a-InGaO (In:Ga = 1:1), O atom (bonded to 3 In and 1 Ga; to 3 In without the defect; 2.19 Å from the defect) at an O vacancy holding two H (charge 0; as two H on metals; the missing O was bonded to 2 In and 1 Ga; nearest metals Ga at 1.7 Å, In at 2.2 Å, In at 2.2 Å, In at 3.6 Å and Ga at 3.7 Å); HSE06 on r2SCAN geometries (remark: such values missed their lab check; a learned potential made the glass); quadrupole coupling C_Q of ¹⁷O: 2.05 MHz
amorphous 1:3:6 indium-gallium-zinc oxide, O atom (bonded to 2 Ga and 1 Zn; 3.84 Å from the defect) at interstitial H (charge -1; as H on metal; nearest metals Zn at 1.6 Å, Zn at 1.7 Å, Zn at 2.9 Å, Zn at 3.1 Å and Zn at 3.2 Å); HSE06 on r2SCAN geometries (remark: such values missed their lab check; a learned potential made the glass; usually not the lowest form at this charge; includes a lasting rearrangement of the glass); quadrupole coupling C_Q of ¹⁷O: 4.77 MHz
amorphous In-Ga-Zn oxide (In:Ga:Zn = 2:1:3), O atom (bonded to 1 Ga and 2 Zn at 1.81 to 1.98 Å), defect-free, quenched sample 7; DFT (r2SCAN) (remark: such values missed their lab check; a learned potential made the glass); quadrupole coupling C_Q of ¹⁷O: 3.24 MHz; field-gradient asymmetry η: 0.39
a-GaZnO (Ga:Zn = 1:5), O atom (bonded to 1 Ga and 2 Zn; to 1 Ga and 3 Zn without the defect; 3.38 Å from the defect) at interstitial H (charge +1; as a hydroxyl; nearest metals Zn at 2.5 Å, Zn at 2.5 Å, Ga at 2.7 Å, Zn at 2.9 Å and Zn at 3.3 Å); DFT (r2SCAN) (remark: such values missed their lab check; a learned potential made the glass); quadrupole coupling C_Q of ¹⁷O: 4.76 MHz; field-gradient asymmetry η: 0.44
amorphous 3:1:2 indium-gallium-zinc oxide, O atom (bonded to 2 In and 2 Zn; to 1 In and 3 Zn without the defect; 2.92 Å from the defect) at interstitial H (charge -1; as a hydroxyl; nearest metals In at 2.5 Å, In at 2.6 Å, Zn at 2.6 Å, Zn at 2.7 Å and Zn at 2.7 Å); HSE06 on r2SCAN geometries (remark: such values missed their lab check; a learned potential made the glass; metals trap two of the electrons, and in HSE06 such forms are almost never as stable as charge +1; includes a lasting rearrangement of the glass); quadrupole coupling C_Q of ¹⁷O: -3.98 MHz
a-InZnO (In:Zn = 5:1), O atom (bonded to 3 In and 1 Zn at 1.96 to 2.22 Å), sample 3, generated by quenching, no defect introduced; HSE06 on r2SCAN geometries (remark: such values missed their lab check; a learned potential made the glass); quadrupole coupling C_Q of ¹⁷O: -2.39 MHz
amorphous In-Ga-Zn oxide (In:Ga:Zn = 2:3:1), O atom (neighbours Ga at 1.84 Å (which has 4 O), Ga at 1.86 Å (4 O), In at 2.14 Å (5 O); 2.4 Å from the defect) at interstitial H (charge -1; as H on metal; nearest metals Ga at 1.9 Å, In at 1.9 Å, Ga at 3.0 Å, Ga at 3.2 Å and Ga at 3.3 Å); HSE06 on r2SCAN geometries (remark: such values missed their lab check; a learned potential made the glass; usually not the lowest form at this charge); quadrupole coupling C_Q of ¹⁷O: 5.66 MHz; field-gradient asymmetry η: 0.39
a-GaZnO (Ga:Zn = 5:1), O atom (bonded to 3 Ga at 1.81 to 2.14 Å), sample 7, generated by quenching, no defect introduced; HSE06 on r2SCAN geometries (remark: such values missed their lab check; a learned potential made the glass); quadrupole coupling C_Q of ¹⁷O: 3.62 MHz
a-InZnO (In:Zn = 1:1), O atom (bonded to 2 In and 2 Zn; 3.40 Å from the defect) at an O vacancy holding one H (charge -1; as H on metal; the missing O was bonded to 1 In and 3 Zn; nearest metals Zn at 2.2 Å, Zn at 2.2 Å, Zn at 2.2 Å, In at 2.3 Å and Zn at 2.7 Å); DFT (r2SCAN) (remark: such values missed their lab check; a learned potential made the glass; it may ionize in a larger cell; metals trap two of the electrons, and in HSE06 such forms are almost never as stable as charge +1); quadrupole coupling C_Q of ¹⁷O: 2.91 MHz; field-gradient asymmetry η: 0.28
amorphous 2:1:2 indium-gallium-zinc oxide, O atom (bonded to 1 In, 1 Ga and 2 Zn; 3.52 Å from the defect) at interstitial H (charge -1; as a hydroxyl; nearest metals Zn at 2.6 Å, Zn at 2.7 Å, In at 2.7 Å, Ga at 3.0 Å and Zn at 3.2 Å); LAK on r2SCAN geometries (remark: such values missed their lab check; a learned potential made the glass; it may ionize in a larger cell; metals trap two of the electrons, and in HSE06 such forms are almost never as stable as charge +1; includes a lasting rearrangement of the glass); quadrupole coupling C_Q of ¹⁷O: -2.87 MHz
amorphous 3:2:1 indium-gallium-zinc oxide, O atom (bonded to 2 Ga and 1 Zn; 3.33 Å from the defect) at an O vacancy (charge +2; the missing O was bonded to 1 In, 1 Ga and 1 Zn; nearest metals Ga at 2.2 Å, In at 2.5 Å, Zn at 2.6 Å, In at 3.1 Å and Ga at 3.5 Å); DFT (r2SCAN) (remark: such values missed their lab check; a learned potential made the glass); quadrupole coupling C_Q of ¹⁷O: 6.26 MHz; field-gradient asymmetry η: 0.42
a-InGaO (In:Ga = 2:1), O atom (bonded to 2 In and 1 Ga; 2.57 Å from the defect) at interstitial H (charge +1; as a hydroxyl; nearest metals Ga at 2.4 Å, In at 2.6 Å, Ga at 2.9 Å, In at 2.9 Å and In at 3.1 Å); LAK on r2SCAN geometries (remark: such values missed their lab check; a learned potential made the glass); quadrupole coupling C_Q of ¹⁷O: 4.03 MHz